Simulation summary

| crystal | symmetry | theory | result |
|---|---|---|---|
| KRuF₆ | R3̄m, No. 166 | r2SCAN | Ru NQCC (absolute value) 7.50 MHz; highest zero-field quadrupole resonance frequency of the Ru nuclei 2.25 MHz; principal EFG component Vzz at the F site 13.7 ×10²¹ V/m²; asymmetry parameter η of the F EFG tensor 0.10 |
| BaGaAlO₄ | C2, No. 5 | r2SCAN | Ga NQCC (absolute value) 13.2 MHz; highest zero-field quadrupole resonance frequency of the Ga nuclei 7.28 MHz; principal EFG component Vzz at the Al site 0.81 ×10²¹ V/m²; asymmetry parameter η of the Al EFG tensor 0.19; Al NQCC (absolute value) 2.86 MHz; highest zero-field quadrupole resonance frequency of the Al nuclei 0.852 MHz |
| PrNi₂Sb₂ | I4/mmm, No. 139 | r2SCAN | Sb NQCC (absolute value) 275 MHz; highest zero-field quadrupole resonance frequency of the Sb nuclei 82.4 MHz |
| KAu₃S₂ | P3̄m1, No. 164 | r2SCAN+rVV10 | S NQCC (absolute value) 3.45 MHz; highest zero-field quadrupole resonance frequency of the S nuclei 1.73 MHz |